Simulation summary

At the HSE06 level, interstitial H near the interface of SiO2 on the polar faces of 4H-SiC (4.1 Å into the amorphous SiO2 from interface 2, the C face, (000-1), of 4H-SiC against SiO2, bonded to 1 O at charge +1, bonded to 1 Si at charge -1) (remark: one site in one model; a metastable level; this method missed its lab check) shows an ε(+1/0) − E_VBM, 4H-SiC of 3.09 eV, a +1/0 transition level below the CBM of 4H-SiC of 0.04 eV, a (+1/0) charge transition level above the a-SiO2 VBM of 5.29 eV, an E_c − E(+1/0), amorphous SiO2 of 2.18 eV, an ε(0/-1) − E_VBM, 4H-SiC of 2.16 eV and a 0/-1 transition level below the CBM of 4H-SiC of 0.97 eV.